TiRe2FeAl2 [C2/m, #12], (001) face by r2SCAN -> surface energy per unit area 2.24 J/m^2
BaThP2 [R-3m] by r2SCAN -> average volume per atom 30.0 Å^3/atom
Ni5Si [Cmmm] by r2SCAN -> formation energy of the most stable exchange antisite pair 0.55 eV
Au5Bi2Sb4 [P-3m1], (0001) surface by r2SCAN+D4 -> surface energy per unit area 0.46 J/m^2
Ti3Ru6AlSi2 [C2/m, #12] by r2SCAN -> shear modulus G 128 GPa, Young's modulus 328 GPa
La3SbTe3 [P213], (211) surface by r2SCAN+rVV10 -> surface energy per unit area 0.80 J/m^2
Li3Zn3GaAs4 [P-43m, #215] by r2SCAN -> E_f -0.57 eV per atom
Ni9BC4N [P3m1, #156] by r2SCAN -> calculated energy gap 0.00 eV